| Formula | Symmetry | Theory | Cell volume per atom [Å³ per atom] |
|---|---|---|---|
| rhombohedral CeCm4N5 | R-3m, No. 166 | r²SCAN | 16 |
| orthorhombic K5SiP3 | Pnma, No. 62 | r2SCAN+rVV10 | 30 |
| Sr3CaBr6Cl2 | C2/m | r2SCAN+rVV10 | 34 |
| RbCd4AsP2 | R-3m | r2SCAN+rVV10 | 26 |